Computed values

Task: estimate the HSE06 on r2SCAN+rVV10 geometries result for P42/nmc ZrO₂ with 12.5% of the cations replaced by Al and compensating V_O on 3.12% of O sites, in a layered dopant ordering that fills neighbouring cation planes one after another perpendicular to the polar phase's a axis (Zr₂₈Al₄O₆₂ cell at its equilibrium lattice parameters) (remark: not checked against measurements).
Answer: calculated band gap (counting any defect levels) 5.4 eV

Q: What does HSE06 on r2SCAN+rVV10 geometries give for tetragonal (P42/nmc) HfO2 with Gd on 6.25% of the cation sites and compensating vacancies on 1.56% of the O sites (clamped to the polar phase's (001) plane at 0% biaxial strain, in its own lowest orientation, one quasi-random Hf30Gd2O63 cell) (remark: not checked against measurements; the tetragonal cell is distorted, and is tetragonal only on average; 4f levels left out)?
A: The calculated band gap (counting any defect levels) is 5.9 eV.

Task: estimate the DFT (LDA) result for Ti-doped antipolar orthorhombic Pbca HfO₂ with 12.5% of the cation sites occupied by Ti (εxx = εyy = +2% referred to the polar phase's (001) plane, this phase's own lowest-energy orientation, one SQS realization, Hf₂₈Ti₄O₆₄) (remark: not checked against measurements).
Answer: calculated band gap (counting any defect levels) 2.9 eV

Task: estimate the DFT (PBEsol) result for a (001) superlattice of perovskite BaTiO3 and BaZrO3 (3 and 1 cation planes in turn, stress-free, space group Pmc21) (remark: not checked against measurements).
Answer: calculated band gap 2.5 eV

Task: estimate the HSE06 on r2SCAN+rVV10 geometries result for the tetragonal polymorph of Hf₀.₅Zr₀.₅O₂ (P42/nmc) with 6.25% of its cation sites taken by Mg and 12.5% by Ta (fully relaxed Hf₁₃Zr₁₃Ta₄Mg₂O₆₄ supercell, one special quasi-random structure) (remark: not checked against measurements; the tetragonal cell is distorted, and is tetragonal only on average).
Answer: calculated band gap (counting any defect levels) 5.2 eV

Task: estimate the HSE06 on r2SCAN+rVV10 geometries result for perovskite SrZrO3 with 2 interstitial H and 1 Sr vacancy in 8 formula units (lowest arrangement found, stress-free, space group Pm) (remark: not checked against measurements).
Answer: calculated band gap 5.1 eV

Q: What does HSE06 on r2SCAN+rVV10 geometries give for an SnS-type monolayer of SnSiTe₂ (Si and Te above, Sn and Te below) (structure relaxed starting from a polar configuration) (remark: not checked against measurements; another form is lower than the polar one)?
A: The calculated band gap is 1.0 eV.

Task: estimate the HSE06 on r2SCAN+rVV10 geometries result for polar orthorhombic (Pca21) Hf₀.₅Zr₀.₅O₂ with Mg on 6.25% of the cation sites and W on 6.25% of the cation sites (fully relaxed Hf₁₄Zr₁₄Mg₂W₂O₆₄ supercell, one special quasi-random structure) (remark: not checked against measurements).
Answer: calculated band gap (counting any defect levels) 4.0 eV

Task: estimate the rev-vdW-DF2 with spin-orbit coupling result for a bilayer of GaSe-type Ga2SSe (S-Ga-Ga-Se from the bottom) on GaS in AbbA CaaC stacking (sites lettered from the bottom, anions in capitals, strained to a common lattice) (remark: not checked against measurements).
Answer: calculated band gap 1.8 eV

Task: estimate the r2SCAN+rVV10 result for tetragonal (P42/nmc) HfO2 with Si on 6.25% of the cation sites and Sn on 6.25% of the cation sites (stress-free, one quasi-random Hf28Si2Sn2O64 cell) (remark: not checked against measurements; the tetragonal cell is distorted, and is tetragonal only on average).
Answer: calculated band gap (counting any defect levels) 4.2 eV

Task: estimate the DFT (LDA) result for Ba-substituted polar orthorhombic ZrO₂ with Ba on 6.25% of cation sites and 3.12% of the O sites vacant to compensate it (εxx = εyy = +2% referred to the polar phase's (001) plane, this phase's own lowest-energy orientation, one SQS realization, Zr₃₀Ba₂O₆₂) (remark: not checked against measurements).
Answer: calculated band gap (counting any defect levels) 3.6 eV

Q: What does HSE06 on r2SCAN+rVV10 geometries give for cation–anion codoped Pca2₁ HfO₂ (Y on 6.25% of cation sites, H on 3.12% of anion sites) (fully relaxed, one Hf₃₀Y₂O₆₂H₂ SQS, uniform switching through the tetragonal P4_2/nmc structure)?
A: The calculated band gap (at the transition state) is 6.1 eV.

Q: What does HSE06 on r2SCAN+rVV10 geometries give for wz-Al₀.₆₇Sc₀.₃₃N:Ca,Ti with 4.17% Ca and 4.17% Ti as percentages of all cation sites (fully relaxed Al₂₈Sc₁₆Ti₂Ca₂N₄₈ supercell, one special quasi-random structure) (remark: this method missed its lab check)?
A: The calculated band gap (counting any defect levels) is 3.7 eV.

Task: estimate the HSE06 on r2SCAN+rVV10 geometries result for Ga-doped antipolar orthorhombic Pbca ZrO₂ with 6.25% Ga on the cation sites and 1.56% charge-compensating O vacancies on the O sites (εxx = εyy = +3% referred to the polar phase's (001) plane, this phase's own lowest-energy orientation, one SQS realization, Zr₃₀Ga₂O₆₃) (remark: not checked against measurements).
Answer: calculated band gap (counting any defect levels) 5.1 eV

Task: estimate the HSE06 on r2SCAN+rVV10 geometries result for indium-doped TiO₂ anatase with interstitial lithium (1 In in place of Ti and 1 Li_int in 16 formula units) (most stable configuration found, stress-free, Pm symmetry) (remark: not checked against measurements; functionals give different space groups).
Answer: calculated band gap 3.6 eV

Task: estimate the HSE06 on r2SCAN+rVV10 geometries result for sphalerite-structure AlN:(Li,Si) with 4.17 at.% Li and 8.33 at.% Si relative to all cations (fully relaxed Al₄₂Si₄Li₂N₄₈ supercell, one special quasi-random structure) (remark: this method missed its lab check).
Answer: calculated band gap (counting any defect levels) 3.1 eV

Q: What does HSE06 on r2SCAN+rVV10 geometries give for a bilayer of H-MoSeTe (Se-Mo-Te from the bottom) on H-MoSeTe (Te-Mo-Se from the bottom) in AbA BaB stacking (sites lettered from the bottom, anions in capitals) (remark: not checked against measurements)?
A: The calculated band gap is 1.2 eV.

Task: estimate the DD-PBE0 on r2SCAN+rVV10 geometries result for Sr₅Ti₄O₁₃ in the Ruddlesden-Popper structure with 1 substitutional Sn on the Ti sublattice per 2-formula-unit cell (unstressed C2 phase) (remark: not checked against measurements).
Answer: calculated band gap 3.5 eV

Q: What does DFT (r2SCAN) give for polar orthorhombic (Pca21) HfO2 with Ba on 6.25% of the cation sites and W on 6.25% of the cation sites (stress-free, one quasi-random Hf28Ba2W2O64 cell) (remark: not checked against measurements)?
A: The calculated band gap (counting any defect levels) is 2.8 eV.

Q: What does HSE06 on r2SCAN+rVV10 geometries give for tetragonal P42/nmc Hf₀.₂₅Zr₀.₇₅O₂ with Sr substituting 6.25% of the cation sites and charge-compensating vacancies on 3.12% of the O sites (fully relaxed Zr₂₃Hf₇Sr₂O₆₂ supercell, one special quasi-random structure) (remark: not checked against measurements; the tetragonal cell is distorted, and is tetragonal only on average; nearer to cubic than to tetragonal)?
A: The calculated band gap (counting any defect levels) is 5.6 eV.

Task: estimate the HSE06 on r2SCAN+rVV10 geometries result for B4 Zn₀.₆₇Mg₀.₃₃O with 2.08% Se occupancy of the anion site (fully relaxed, one Zn₃₂Mg₁₆O₄₇Se SQS, uniform switching through the layered hexagonal (P6_3/mmc) structure).
Answer: calculated band gap (at the transition state) 2.8 eV

Task: estimate the rev-vdW-DF2 with spin-orbit coupling result for a bilayer of GaSe-type Ga2SSe (S-Ga-Ga-Se from the bottom) on ZrS2 in AbC AbbA stacking (sites labeled bottom to top, uppercase for anions and lowercase for cations, strained to the same lattice parameter) (remark: not checked against measurements).
Answer: calculated band gap 0.7 eV

Q: What does HSE06 on r2SCAN+rVV10 geometries give for polar orthorhombic (Pca21) Hf0.5Zr0.5O2 with Li on 6.25% of the cation sites and compensating vacancies on 4.69% of the O sites (stress-free, one quasi-random Hf15Zr15Li2O61 cell) (remark: not checked against measurements; the polar phase is strongly distorted)?
A: The calculated band gap (counting any defect levels) is 5.5 eV.

Task: estimate the DFT (PBEsol) result for perovskite SrHfO₃ with 1 Zn_Hf and 2 Ta_Hf substitutions in 8 formula units (stress-free P-1 cell, most stable atomic arrangement found) (remark: not checked against measurements).
Answer: calculated band gap 2.7 eV